DFT results

According to PBEsol ΔSCF on r²SCAN+rVV10 geometries, a surface Ti atom (bonded to F and 4 O, and to O of the adsorbate; 1.8 Å below the adsorbate-free surface's top heavy atom) beside reacted MoO2Cl2 (turned into Cl2FMoO2 (with F from the slab, on F and Ti)) on fluorinated anatase TiO2(101), with 5.2 terminal F and 5.2 bridging F per nm² (coverage 0.86 per nm²) (remark: its lab check passed, but had no case like this; its calibration, in a metal, may not carry over; other products may be lower; less sure, as electrons probably drifted into a level that the hole pulls down; functionals disagree widely; less sure for a transition metal in a compound) has a core-level Ti 2p3/2 binding energy (from the vacuum level of the adsorbate-free surface, calibrated to one measured line) of 464.84 eV.